formula	space group	system	functional	Ge-N bond length (most elongated bond of this type) under a tensile strain of 0% [Å]	Ge-N bond length (most elongated bond of this type) under a tensile strain of 1% [Å]	Ge-N bond length (most elongated bond of this type) under a tensile strain of 2.5% [Å]	Ge-N bond length (most elongated bond of this type) under a tensile strain of 5% [Å]	Ge-N bond length (most elongated bond of this type) under a tensile strain of 7.5% [Å]	Ge-N bond length (most elongated bond of this type) under a tensile strain of 10% [Å]
trigermanium tetranitride (Ge3N4)	No. 176	β-Si3N4 structure, uniaxial tensile stress along [0001]	r2SCAN meta-GGA	1.840	1.848	1.860	1.881	1.903	1.925